compound & symmetry & system & functional & electron affinity [eV] \\
\hline
CdHgSSe & #156 & (112̄0) surface plane, 8.5 Å slab & DFT-LDA & 4.68 \\